Computed values

Formula; Functional; Remark; Computed electronic band gap of the insulating layer [eV]
a-Ba0.7Si0.3O1.3–GaN interface; dielectric-dependent PBE0; a learned potential made the glass; 5.481
a-Dy0.9Si0.1O1.55–SiGe interface; dielectric-dependent PBE0; "a learned potential made the glass; this method failed its lab check; 4f levels left out"; 5.626